DFT results

r²SCAN predicts that a Ga atom (neighbours O at 1.80, 1.81 and 1.82 Å; nearest metal Zn at 2.96 Å; 1.92 Å from the defect) at an O vacancy (charge +1; the missing O was bonded to 2 In, 1 Ga and 1 Zn; nearest metals Zn at 1.7 Å, Ga at 1.9 Å, In at 2.3 Å, In at 2.7 Å and Zn at 3.8 Å) in underdense amorphous InGaZnO$_{4}$ of density 5.53 g/cm³ (remark: a learned potential made the glass; this form is never the stable one in HSE06) has a s-projected atomic spin population (PAW sphere) of 0.009 electrons, an atomic p spin population (PAW sphere) of 0.030 electrons and a n$_{d}$↑ − n$_{d}$↓ in the atom's PAW sphere of 0.014 electrons.
HSE06 on r2SCAN geometries predicts that a Ga atom (neighbours O at 1.80, 1.82, 1.84 and 1.85 Å; nearest metal Ga at 2.83 Å; 2.65 Å from the defect) at interstitial H (charge 0; as H on metal; nearest metals Ga at 1.8 Å, Ga at 2.2 Å, Ga at 2.6 Å, Ga at 2.8 Å and Ga at 3.4 Å) in Ga$_{2}$O$_{3}$ in the amorphous phase (remark: a learned potential made the glass; this form is never the stable one in HSE06) has a s-projected atomic spin population (PAW sphere) of -0.001 electrons, an atomic p spin population (PAW sphere) of -0.002 electrons and a n$_{d}$↑ − n$_{d}$↓ in the atom's PAW sphere of 0.000 electrons.